| Formula | Space group | Case | Functional | Remark | Surface formation energy [J m⁻²] | observed |
|---|---|---|---|---|---|---|
| ramsdellite TiO₂ | Pnma, #62 | (100) surface, 14.1 Å thin film | OFR2 | doubtful: it includes the strain energy of another functional's geometry | 0.68 | TiO2 (rutile, P42/mnm): mean surface energy 2.2 J/m² (anhydrous surface) |